First-principles data

1. ordered Ta2.5Nb2.5Rh (#12): DFT (r2SCAN) imaginary dielectric function ε_2 (interband only) at 0.5 eV 136, imaginary dielectric function ε_2 (interband only) at 0.75 eV 97, imaginary dielectric function ε_2 (interband only) at 1 eV 74, imaginary dielectric function ε_2 (interband only) at 1.25 eV 53, imaginary dielectric function ε_2 (interband only) at 1.5 eV 43, imaginary dielectric function ε_2 (interband only) at 2 eV 26
2. Gd2HfN3 (#164): DFT (r2SCAN) λ_dip (reflectance) 600 nm, reflectance R(λ_dip) 6 %
3. CaCuSi (#194): DFT (r2SCAN) mean net atomic charge of Ca from Bader analysis 1.42 e, mean net atomic charge of Cu from Bader analysis -0.66 e, mean net atomic charge of Si from Bader analysis -0.77 e
4. mercury(II) tetrathiocyanatocobaltate(II) (#82): hybrid DFT (HSE06) calculated min. direct gap 3.52 eV, bandgap calculated with spin–orbit coupling (SOC) 3.33 eV